{"formula": "bimolecular gas-phase exchange ScBr3 + SiH2Cl2 → ScHBr2 + SiHBrCl2", "xc": "PBE0-D3(BJ)//ωB97X-D3(BJ)", "remark": "not checked against measurements", "transition-state enthalpy at 298 K (relative to the separated reactants, singlet path, step 1 of 2) [kJ/mol]": 32.5}
{"formula": "O-atom transfer Ir(CH2CHCH2)(CO)2(g) + N2O(g) → IrO(CH2CHCH2)(CO)2(g) + N2(g)", "xc": "PW6B95-D3(BJ)//ωB97X-D3(BJ)", "remark": "the same calculation in ωB97M-V missed its lab check on activation energies; a far lower saddle may exist", "transition-state enthalpy at 298 K (relative to the separated reactants, singlet path, step 1 of 2) [kJ/mol]": 180.3}
{"formula": "bimolecular gas-phase exchange TaH(CH3)2Cl2 + BH3 → TaH2(CH3)Cl2 + BH2CH3", "xc": "r²SCAN-D4//ωB97X-D3(BJ)", "remark": "not checked against measurements", "transition-state enthalpy at 298 K (relative to the separated reactants, singlet path, step 2 of 2) [kJ/mol]": -114.1}
{"formula": "gas-phase addition MoO2(acac)2 + BH3 → MoH(O)(BH2O)(acac)2", "case": "acac: acetylacetonate", "xc": "r²SCAN-D4//ωB97X-D3(BJ)", "remark": "not checked against measurements", "transition-state enthalpy at 298 K (relative to the separated reactants, singlet path, step 2 of 2) [kJ/mol]": -45.1}
{"formula": "gas-phase insertion pathway from CuI + SiF2 to Cu(SiF2I)", "xc": "PW6B95-D3(BJ)//ωB97X-D3(BJ)", "remark": "the same calculation in ωB97M-V missed its lab check on activation energies; part of the path wasn't followed, so the barrier may be higher", "transition-state enthalpy at 298 K (relative to the separated reactants, singlet path) [kJ/mol]": -90.8}
{"formula": "gas-phase ligand exchange Ni(acac)2 + SiH3N(CH3)2 → Ni(N(CH3)2)(acac) + SiH3OC(CH3)(CHC(CH3)(O))", "case": "acac: acetylacetonate", "xc": "PBE0-D3(BJ)//ωB97X-D3(BJ)", "remark": "not checked against measurements; a ground state's spin is unsure; a far lower saddle may exist", "transition-state enthalpy at 298 K (relative to the separated reactants, triplet path, step 1 of 2) [kJ/mol]": 47.0}
{"formula": "the gas-phase oxidative addition Pt(PF3)3 + HI → PtHI(PF3)3", "xc": "PW6B95-D3(BJ)//ωB97X-D3(BJ)", "remark": "the same calculation in ωB97M-V missed its lab check on activation energies; a lower saddle may exist; part of the path wasn't followed, so the barrier may be higher", "transition-state enthalpy at 298 K (relative to the separated reactants, singlet path) [kJ/mol]": -13.9}
{"formula": "gas-phase metathesis reaction between Mo(N(CH3)2)4 and SiH2I2 yielding Mo(N(CH3)2)3I plus SiH2IN(CH3)2", "xc": "r²SCAN-D4//ωB97X-D3(BJ)", "remark": "not checked against measurements; part of the path wasn't followed, so the barrier may be higher; one step's saddle wasn't found in DFT", "transition-state enthalpy at 298 K (relative to the separated reactants, singlet path, step 2 of 2) [kJ/mol]": 20.9}
{"formula": "gas-phase ligand exchange Cu(dmap)2 + SiH2I2 → Cu(dmap)I + SiH2IOCH(CH2N(CH3)2)(CH3)", "case": "dmap: 1-dimethylamino-2-propoxide", "xc": "r²SCAN-D4//ωB97X-D3(BJ)", "remark": "not checked against measurements; part of the path wasn't followed, so the barrier may be higher", "transition-state enthalpy at 298 K (relative to the separated reactants, doublet path) [kJ/mol]": -51.7}
{"formula": "gas-phase oxidative addition Pt(acac)2 + CH4 → PtH(acac)2(CH3)", "case": "acac: acetylacetonate", "xc": "r²SCAN-D4//ωB97X-D3(BJ)", "remark": "the same calculation in ωB97M-V missed its lab check on activation energies", "transition-state enthalpy at 298 K (relative to the separated reactants, singlet path, step 2 of 2) [kJ/mol]": 147.5}
{"formula": "homogeneous gas reaction in which RuCl2(CO)2 oxidatively adds N2H4 to afford Ru(NH2)2Cl2(CO)2", "xc": "PW6B95-D3(BJ)//ωB97X-D3(BJ)", "remark": "the same calculation in ωB97M-V missed its lab check on activation energies; spin-contaminated", "transition-state enthalpy at 298 K (relative to the separated reactants, singlet path, step 2 of 2) [kJ/mol]": 31.6}
{"formula": "the gas-phase silylation Ir(acac)(cod) + SiH2Cl2 → Ir(SiHCl2)(cod) + Hacac", "case": "Hacac: acetylacetone (enol), acac: acetylacetonate, cod: 1,5-cyclooctadiene", "xc": "ωB97M-V//ωB97X-D3(BJ)", "remark": "not checked against measurements", "transition-state enthalpy at 298 K (relative to the separated reactants, singlet path, step 1 of 2) [kJ/mol]": 3.5}
{"formula": "gas-phase protolysis MoCp2Cl2 + HI → MoCpCl2I + CpH", "xc": "PBE0-D3(BJ)//ωB97X-D3(BJ)", "remark": "the same calculation in ωB97M-V missed its lab check on activation energies", "transition-state enthalpy at 298 K (relative to the separated reactants, triplet path, step 1 of 2) [kJ/mol]": 102.4}
{"formula": "gas-phase ligand exchange BBr3 + Al(N(CH3)2)3 → BBr2N(CH3)2 + Al(N(CH3)2)2Br", "xc": "ωB97M-V//ωB97X-D3(BJ)", "remark": "not checked against measurements", "transition-state enthalpy at 298 K (relative to the separated reactants, singlet path, step 2 of 2) [kJ/mol]": -186.2}
{"formula": "gas-phase metathesis [Cu(acac)2] + Al(C2H5)3 → [Cu(C2H5)(acac)] + Al(C2H5)2(acac)", "case": "acac: acetylacetonate", "xc": "r²SCAN-D4//ωB97X-D3(BJ)", "remark": "not checked against measurements; a far lower saddle may exist", "transition-state enthalpy at 298 K (relative to the separated reactants, doublet path, step 1 of 2) [kJ/mol]": -23.7}
{"formula": "gas-phase conversion of Nb(OH)3Cl2 to Nb(OH)4Cl via protonolysis by H2O with release of HCl", "xc": "CCSD(T)//ωB97X-D3(BJ)", "remark": "the same calculation in ωB97M-V missed its lab check on activation energies; DFT didn't confirm the whole path; its basis overbinds saddles with such heavy atoms, so the barrier is probably too low", "transition-state enthalpy at 298 K (relative to the separated reactants, singlet path, step 1 of 2) [kJ/mol]": -2.1}
{"formula": "the gas-phase ligand exchange WHF5 + BH3 → WH2F4 + BH2F", "xc": "CCSD(T)//ωB97X-D3(BJ) (ωB97X-V for some structures)", "remark": "not checked against measurements; its basis overbinds saddles with such heavy atoms, so the barrier is probably too low", "transition-state enthalpy at 298 K (relative to the separated reactants, singlet path, step 2 of 2) [kJ/mol]": -53.8}
{"formula": "the gas-phase ligand exchange SnCl4 + BBr3 → SnBrCl3 + BBr2Cl", "xc": "ωB97M-V//ωB97X-D3(BJ)", "remark": "not checked against measurements; part of the path wasn't followed, so the barrier may be higher", "transition-state enthalpy at 298 K (relative to the separated reactants, singlet path) [kJ/mol]": 44.4}
{"formula": "the gas-phase protolysis Pt(CH3)2CpCl + HCl → Pt(CH3)CpCl2 + CH4", "xc": "PBE0-D3(BJ)//ωB97X-D3(BJ)", "remark": "the same calculation in ωB97M-V missed its lab check on activation energies", "transition-state enthalpy at 298 K (relative to the separated reactants, singlet path, step 2 of 2) [kJ/mol]": 131.2}
{"formula": "gas-phase reaction RuCp2 + Si(OH)(OSiH3)3 → RuCp(OH) + Si(OSiH3)3(cyclo[CHCHCHCHCH])", "case": "second reactant: a molecular model of a lone silanol; surface modeled: silica", "xc": "r²SCAN-D4//ωB97X-D3(BJ)", "remark": "not checked against measurements; another of the model's groups binds in the highest saddle, which may lie too low", "transition-state enthalpy at 298 K (relative to the separated reactants, singlet path, step 2 of 2) [kJ/mol]": 251.3}
{"formula": "gas-phase reaction Si(CH3)2(N(CH3)2)2 + Si(NH2)(OSiH3)3 → Si(CH3)2(NH2)(N(CH3)2) + Si(OSiH3)3(N(CH3)2)", "case": "second reactant: a molecular model of an amino group on oxide; surface modeled: silicon oxynitride", "xc": "PW6B95-D3(BJ)//ωB97X-D3(BJ)", "remark": "not checked against measurements; part of the path wasn't followed, so the barrier may be higher", "transition-state enthalpy at 298 K (relative to the separated reactants, singlet path) [kJ/mol]": 84.2}
{"formula": "the gas-phase ligand exchange Ta(N(CH3)2)5 + BH3 → TaH(N(CH3)2)4 + BH2N(CH3)2", "xc": "r²SCAN-D4//ωB97X-D3(BJ)", "remark": "not checked against measurements", "transition-state enthalpy at 298 K (relative to the separated reactants, singlet path, step 2 of 2) [kJ/mol]": -109.8}
{"formula": "homogeneous gas reaction in which IrCl3 oxidatively adds N2H4 to afford Ir(NH2)2Cl3", "xc": "PW6B95-D3(BJ)//ωB97X-D3(BJ)", "remark": "the same calculation in ωB97M-V missed its lab check on activation energies; DFT didn't confirm the whole path; part of the path wasn't followed, so the barrier may be higher; strong spin-orbit coupling is left out", "transition-state enthalpy at 298 K (relative to the separated reactants, singlet path, step 2 of 2) [kJ/mol]": -135.1}
{"formula": "gas-phase oxidative addition CuCp + SiH4 → CuH(SiH3)Cp", "xc": "PBE0-D3(BJ)//ωB97X-D3(BJ)", "remark": "the same calculation in ωB97M-V missed its lab check on activation energies; part of the path wasn't followed, so the barrier may be higher", "transition-state enthalpy at 298 K (relative to the separated reactants, triplet path) [kJ/mol]": 158.4}
{"formula": "the gas-phase ligand exchange TiH(N(CH3)2)2Cl + SiH4 → TiH2(N(CH3)2)2 + SiH3Cl", "xc": "PW6B95-D3(BJ)//ωB97X-D3(BJ)", "remark": "not checked against measurements; a lower saddle may exist; one step's saddle wasn't found in DFT", "transition-state enthalpy at 298 K (relative to the separated reactants, singlet path, step 1 of 2) [kJ/mol]": 109.4}
{"formula": "gas-phase ligand exchange Sc(Me-amd)Cp2 + Si2H6 → ScHCp2 + CH3NC(CH3)N(CH3)SiH2SiH3", "case": "Me-amd: N,N'-dimethylacetamidinate", "xc": "PW6B95-D3(BJ)//ωB97X-D3(BJ)", "remark": "not checked against measurements", "transition-state enthalpy at 298 K (relative to the separated reactants, singlet path, step 1 of 2) [kJ/mol]": 31.9}
{"formula": "gas-phase ligand exchange Ir(CH2CHCHCH2)Cp + Al(CH3)3 → Ir(CH2CHCHCH2)(CH3) + Al(CH3)2Cp", "xc": "PBE0-D3(BJ)//ωB97X-D3(BJ)", "remark": "not checked against measurements", "transition-state enthalpy at 298 K (relative to the separated reactants, singlet path, step 1 of 2) [kJ/mol]": 78.1}
{"formula": "gas-phase protolysis Ti(N(CH3)2)2Cl2 + N2H4 → Ti(N(CH3)2)2(NH2NH)Cl + HCl", "xc": "PBE0-D3(BJ)//ωB97X-D3(BJ)", "remark": "the same calculation in ωB97M-V missed its lab check on activation energies; DFT didn't confirm the whole path", "transition-state enthalpy at 298 K (relative to the separated reactants, singlet path, step 1 of 2) [kJ/mol]": 4.4}
{"formula": "gas-phase silylation Pt(CH3)3Cp + SiH4 → Pt(SiH3)(CH3)2Cp + CH4", "xc": "PW6B95-D3(BJ)//ωB97X-D3(BJ)", "remark": "not checked against measurements; part of the path wasn't followed, so the barrier may be higher; a lower saddle may exist; one step's saddle wasn't found in DFT", "transition-state enthalpy at 298 K (relative to the separated reactants, singlet path, step 1 of 2) [kJ/mol]": 137.6}
{"formula": "gas-phase ligand exchange Rh(Me-amd)(CO)2 + SiH3N(CH3)2 → Rh(N(CH3)2)(CO)2 + SiH3N(C(CH3)(NCH3))(CH3)", "case": "Me-amd: N,N'-dimethylacetamidinate", "xc": "r²SCAN-D4//ωB97X-D3(BJ)", "remark": "not checked against measurements", "transition-state enthalpy at 298 K (relative to the separated reactants, singlet path, step 1 of 2) [kJ/mol]": 10.0}
{"formula": "bimolecular gas-phase exchange ReCl5 + BH3 → ReHCl4 + BH2Cl", "xc": "CCSD(T)//ωB97X-D3(BJ) (ωB97X-V for some structures)", "remark": "not checked against measurements; strong spin-orbit coupling is left out; its basis overbinds saddles with such heavy atoms, so the barrier is probably too low", "transition-state enthalpy at 298 K (relative to the separated reactants, triplet path, step 2 of 2) [kJ/mol]": -38.1}
{"formula": "bimolecular gas-phase exchange Rh(CH3)F5 + Al(CH3)3 → Rh(CH3)2F4 + Al(CH3)2F", "xc": "PBE0-D3(BJ)//ωB97X-D3(BJ)", "remark": "not checked against measurements; a species has a lower, rearranged form; a far lower saddle may exist; a species is a high-lying quartet, not what would really form", "transition-state enthalpy at 298 K (relative to the separated reactants, quartet path, step 2 of 2) [kJ/mol]": -361.4}